DFT results

Within hybrid DFT (HSE06), PbDy2Te4 (#10) is found to have a static dielectric constant κ of 27.9. Within DFT (r2SCAN), magnesium boronitride (Mg3BN3) (#194) is found to have a static dielectric constant κ of 8.7. Ba2SbCl (#166) was studied in HSEsol, where its static dielectric constant κ equals 16.2. Within hybrid DFT (HSE06), KAsTeO6 (#149) is found to have a static dielectric constant κ of 6.9. In the lab, MgMoO4 (C2/m) shows a static permittivity of 7.07 (ceramic, microwave frequency). Within r2SCAN0, beta-magnesium molybdate is found to have a static dielectric constant κ of 6.9. barium metaantimonate (BaSb2O6) (#162) was studied in PBE0, where its static dielectric constant κ equals 9.3. Within r2SCANh, DyO(NO3) (Aem2) is found to have a static dielectric constant κ of 8.1. LuMoO4 (#15) was studied in r2SCAN+U+rVV10, with HSE06's ε∞, where its static dielectric constant κ equals 19.0. LiCaGaN2 (P21/c) was studied in r2SCANh, where its static dielectric constant κ equals 14.0. Within DFT (r2SCAN), Nd2O2Se (P-3m1) is found to have a static dielectric constant κ of 13.7. Within r2SCANh, disodium trititanate (Na2Ti3O7) (#11) is found to have a static dielectric constant κ of 24.9. Measurements on CaSiO3 (C2/c) find a static permittivity of 6.82 (α, ceramic, microwave frequency). Within r2SCANh, two-layer pseudowollastonite (monocalcium silicate) is found to have a static dielectric constant κ of 8.9.